Calculations on tetragonal Mo5NbW2 (P-4m2, tetragonal) with PBEsol (remark: doubtful) yield a ΔH_mix relative to Nb3W (Pm-3n) and Mo3W (Pm-3n) of -16.95 meV/atom.